vdW-DF2 run on SiH4 on an otherwise clean Rh(111) surface, coverage 1.01 per nm², reacted: split into SiH (on Rh) and 3 × H (on Rh), 3 Si-H bonds opened finished: shortest interfacial Si-Rh bond, adsorbate Si to substrate Rh = 2.33 angstrom
rev-vdW-DF2 run on SiH3Cl adsorbed on Si-terminated MnP-type RhSi(011) (axes b < a < c) (remark: some starts fell apart, so it may be short-lived) finished: nearest-neighbour Si_ads–Rh_surf distance = 2.43 angstrom, nearest-neighbour H_ads–Rh_surf distance = 1.66 angstrom, maximum Si–H bond distance in the adsorbate = 1.82 angstrom, Si–Cl bond distance in the adsorbate = 2.12 angstrom